Simulation summary

Task: estimate the RPBE result for the (11-20) surface of CoAg (space group P-6m2) (4.1 Å film).
Answer: net moment 0.90 μB/atom

Task: estimate the PBEsol+D3 result for a neutral Ga-on-In antisite (site 2 of 2) in In2GaAlN4 (space group P3m1) (32-atom cell, from the pure elements) (remark: doubtful: it includes the strain energy of another functional's geometry).
Answer: defect formation energy -1.17 eV

Task: estimate the r²SCAN+rVV10 result for a Cl-for-O substitution (Cl_O) in sodium sulphate-V (1 in 16).
Answer: net spin moment of the cell 1 μB and largest spin moment on one atom 0.128 μB

Q: What does DFT-PBEsol give for YAl5N6 (space group P2/m, #10)?
A: The volume is 9.4 Å³/atom.

Task: estimate the DFT-PBEsol result for a neutral missing Al atom (V_Al) (4-fold site) in GaAlO3 (space group Cm, #8) (30-atom cell).
Answer: net spin moment of the cell 3 μB and largest spin moment on one atom 0.622 μB

Q: What does SevenNet-l3i5 (machine-learned potential) give for GaAlP2 (space group Cm)?
A: The volume is 20.8 Å³/atom.

Task: estimate the DFT (r2SCAN) result for Pb4S2TeSe (space group Fmm2, #42).
Answer: mean electron mass 0.17 m_e

Q: What does DFT-PBE give for YInAl4N6 (space group Cm, #8)?
A: The lattice constant a is 5.735 Å, the lattice constant b is 10.01 Å, the lattice constant c is 5.186 Å, the density is 4.416 g/cm³, the mean distance to the nearest neighbour is 1.954 Å and the mean distance from Y to its 4 nearest neighbours is 2.298 Å.

Task: estimate the DFT-PBE result for a Cu-for-Ga substitution (Cu_Ga) in Li3Ga2 (space group R-3m, #166) (1 in 14) (remark: doubtful: it includes the strain energy of another functional's geometry).
Answer: substitution energy 0.57 eV

Q: What does PW91 give for Ca3MgF8 (space group Pm-3m, #221)?
A: The volume is 12.9 Å³/atom.

Task: estimate the DFT-PBE result for a neutral missing La atom (V_La) in LaYAl2O6 (space group R32, #155) (40-atom cell).
Answer: mean outward shift of the defect site's first shell of neighbours 0.072 Å and largest shift of a host atom 0.095 Å

Task: estimate the EAM (force field) result for the (001) Ni2Cu3 surface (space group C2/m, #12) (10.6 Å film).
Answer: surface energy 2.84 J/m2

Task: estimate the PET-OMat-S (machine-learned potential) result for CdSnPbCl6 (space group P312, #149).
Answer: bulk modulus 33 GPa

Task: estimate the DFT-PBEsol result for TaNbAsP (space group Imm2).
Answer: density of states within about 0.2 eV of the Fermi level 0.165 states/eV per atom and mean Fermi velocity 3.242 10⁵ m/s

Task: estimate the DFT-PBEsol result for a neutral P antisite on the In site (P_In) in indium phosphide (32-atom cell).
Answer: mean outward shift of the defect site's first shell of neighbours -0.117 Å and largest shift of a host atom 0.117 Å

Task: estimate the r²SCAN+D3(BJ) result for a sheet of HfSSe (space group C2/m) (3 layers).
Answer: cleavage energy 0.34 J/m2